First-principles data

When ZrMoCN (P4mm) is calculated with OFR2, the volume is 11.3 A^3/atom.
When Pd2InTe (P-6m2) is calculated with DFT-HSE06, the volume is 20.5 A^3/atom.